At the DFT-PBEsol level, neutral Rh_Cu in RhCu (space group I4_1/amd, #141) (32-atom cell, Cu-rich) shows a defect formation energy of -0.25 eV.

According to DFT-r2SCAN, Rb2K2Zn2SiGe (space group Amm2, #38) has a bulk elastic modulus of 18 GPa.

At the DFT-PBEsol level, a (110)-oriented surface of ErPtSb (space group F-43m, #216) (4.6 Å film) shows a work function of 3.41 eV.

According to rev-vdW-DF2, Au substituting for Ni in PdNiGe (space group P4/nmm) (1 in 8) has a N(E) within ~0.4 eV of EF of 0.330 states/eV per atom.

At the DFT-HSE06 level, the (001) surface of KSmF4 (space group Pnma) (15.3 Å film) shows an electron affinity of 2.28 eV.

According to DFT (LDA), indium monobismuthide (space group P4/nmm, #129) has a N(E) within ~0.2 eV of EF of 0.297 states/eV per atom and a ⟨vF⟩ of 6.517 10⁵ m/s.

According to DFT (LDA), Sc substituting for Ca in a sheet of CaS2O6 (1 in 4) has a calculated maximum bandgap in the neighbourhood of the Fermi energy of 5.518 eV and a calculated HOMO-LUMO energy gap ΔEHL of 0.108 eV.

According to rSCAN, BaSrIn4O8 (space group Pm, #6) has a formation energy from the elements of -2.21 eV atom⁻¹.

Measurements on undoped RbAuCdS2 (orthorhombic) find a band gap of 2.81 eV. According to DFT-HSE06, a neutral S vacancy in RbAuCdS2 (space group Pcca) (40-atom cell) has a calculated maximum bandgap in the neighbourhood of the Fermi energy of 2.689 eV and a calculated HOMO-LUMO energy gap ΔEHL of 2.689 eV.

At the rMS-RPBEl level, Al_Hg (next to 4 Te) in Hg2Zn5Se2Te5 (space group P1, #1) (1 in 4) shows a calculated maximum bandgap in the neighbourhood of the Fermi energy of 0.552 eV and a calculated HOMO-LUMO energy gap ΔEHL of 0.000 eV.

According to WC, C_P (site 1 of 6) in InAlP2 (space group Pm, #6) (1 in 12) (remark: doubtful: it includes the strain energy of another functional's geometry) has a substitution energy of 3.06 eV.

According to DFT-HSE06, Mg3Cd3La8Ge2 (space group I4/mmm, #139) (remark: doubtful: it includes the strain energy of another functional's geometry) has a formation energy from the elements of -0.42 eV atom⁻¹.